K2NiCl5 (I4mm) was studied in GGA-PBEsol, where its volume equals 26 Å³ per atom.
NiAuSn2 (Pmmn) was studied in GGA-PBEsol, where its volume equals 20 Å³ per atom.
SnPbTi2O6 (I4mm) was studied in mBEEF (remark: doubtful: it relaxed to a cell whose proportions differ from the given one's by over 8%), where its volume equals 14 Å³ per atom.
Within r²SCAN, Rb2PdSSe (Cmc21) is found to have a volume of 29 Å³ per atom.
Ta2Ti5WMo4 (I4/mmm) was studied in EAM (force field), where its volume equals 17 Å³ per atom.
U2Pd2Sn (P4/mbm) was studied in PET-OMat-S (machine-learned potential), where its volume equals 22 Å³ per atom.
Within GGA-PBEsol, RuCuAl2 (Fm-3m) is found to have a volume of 13 Å³ per atom.
CsPdC2N2Br (I4/mmm) was studied in SevenNet-0 (machine-learned potential), where its volume equals 26 Å³ per atom.
Within r²SCAN, HfZrN2O (I4mm) is found to have a volume of 18 Å³ per atom.
Rh4GaAl3 (P4/mmm) was studied in r²SCAN, where its volume equals 13 Å³ per atom.
MgZn5GeO8 (Immm) was studied in r²SCAN, where its volume equals 10 Å³ per atom.
La3P2S (P-3m1) was studied in MACE-MPA-0 (machine-learned potential), where its volume equals 27 Å³ per atom.
Within GGA-PBEsol, Cs3K3H4F2 (C2) is found to have a volume of 25 Å³ per atom.
Pt2Al (Pnma) was studied in GGA-PBEsol, where its volume equals 14 Å³ per atom.
InGaP2 (Cm) was studied in GGA-PBEsol, where its volume equals 23 Å³ per atom.
CaMg5Zn2 (Immm) was studied in HSE, where its volume equals 23 Å³ per atom.